zinc monoxide (ZnO), Cr_Zn center, total magnetic moment 2 μB for q = +2 and 3 μB for q = +1 / r²SCAN (remark: this method missed its lab check) / transition level above valence band (+2/+1) 0.92 eV / transition level below conduction band (+2/+1) 0.34 eV
splitting of adsorbed CH3CHCHC into adsorbed CH2CHCHC and one hydrogen adatom on the silicon-terminated (10-11) plane of hexagonal MoSi2 / rev-vdW-DF2 / C-H distance in the transition state (breaking bond) 1.43 Å / magnitude of the transition state's imaginary frequency (rigid slab) 1054 cm-1 / net Bader charge on the adsorbate in the transition state -1.63 e / zero-point correction to the forward barrier -0.17 eV